Calculated properties

W<sub>3</sub>MoS<sub>8</sub> in #187, neutral W vacancy (V<sub>W</sub>) (site 1 of 2), 48-atom supercell, elemental reference states by DFT (LDA) (remark: doubtful: it includes the strain energy of another functional's geometry) => E<sub>f</sub> 6.65 eV
TlInTe<sub>5</sub> in #82, neutral H at an interstitial site (H<sub>i</sub>), 28-atom supercell, elemental reference states by PBE+D3 (remark: doubtful: it includes the strain energy of another functional's geometry) => E<sub>f</sub> 0.74 eV
In<sub>2</sub>Bi in #194, neutral Bi-on-In antisite defect (Bi<sub>In</sub>) (14-fold site), supercell size: 36 atoms, chemical potential limit: In-rich by r2SCAN+D4 (remark: doubtful: it includes the strain energy of another functional's geometry) => E<sub>f</sub> 0.21 eV
tetragonal SiS2 in I-42d, neutral S vacancy, 30-atom cell, Si-rich by PET-OMAD-S (machine-learned potential) => E<sub>f</sub> 1.10 eV
TaNb<sub>2</sub>N<sub>3</sub> in #189, neutral Nb-on-Ta antisite defect (Nb<sub>Ta</sub>), 36-atom supercell, elemental reference states by PET-OMat-S (machine-learned potential) => E<sub>f</sub> 0.12 eV
Cd<sub>2</sub>SSe in #8, neutral interstitial S (S<sub>i</sub>), 36-atom supercell, elemental reference states by SevenNet-0 (machine-learned potential) => E<sub>f</sub> 0.99 eV
Hf<sub>2</sub>TiVO<sub>8</sub> in #6, neutral O vacancy (Vac<sub>O</sub>) (site 6 of 8), 24-atom supercell, elemental reference states by DFT-PBE (remark: doubtful) => E<sub>f</sub> 5.69 eV
SnSi<sub>5</sub>C<sub>6</sub> in #156, neutral Si-on-Sn antisite defect (Si<sub>Sn</sub>), 48-atom supercell, elemental reference states by BLYP (remark: doubtful: it includes the strain energy of another functional's geometry) => E<sub>f</sub> -4.14 eV
thorium tetrachloride in #141, neutral Cl vacancy (V<sub>Cl</sub>), supercell size: 30 atoms, chemical potential limit: Cl-rich by DFT-r2SCAN => E<sub>f</sub> 3.94 eV
TaNbCN in R3m, neutral O interstitial, 28-atom cell, from the pure elements by vdW-DF (remark: doubtful: it includes the strain energy of another functional's geometry) => E<sub>f</sub> 1.93 eV
Sc2Ga2SiO8 in C2/m, neutral Ga-on-Sc antisite, 39-atom cell, from the pure elements by DFT-PBE (remark: doubtful: it includes the strain energy of another functional's geometry) => E<sub>f</sub> 3.90 eV
Ag<sub>5</sub>SnPbO<sub>6</sub> in #149, neutral interstitial Pb (Pb<sub>i</sub>), 26-atom supercell, elemental reference states by r2SCAN+rVV10 (remark: doubtful: it includes the strain energy of another functional's geometry) => E<sub>f</sub> 0.71 eV